{"formula": "pyrophanite (MnTiO3)", "sg": "R-3", "case": "(0001) facet, on: anion, u: Ti 4", "xc": "r2SCAN+U with 4 eV on Ti", "anion-site hydrogen adsorption energy ΔE_ads [eV]": 0.34}
{"formula": "La2 Ni1 O4(001)", "sg": "Cmce", "xc": "r2SCAN+U", "anion-site hydrogen adsorption energy ΔE_ads [eV]": -0.03}
{"formula": "Ho3Fe5O12", "sg": "Ia-3d", "case": "(100) surface", "xc": "r2SCAN+U", "anion-site hydrogen adsorption energy ΔE_ads [eV]": -2.18}
{"formula": "pseudobrookite Fe2TiO5(011)", "xc": "r2SCAN+U", "anion-site hydrogen adsorption energy ΔE_ads [eV]": -0.91}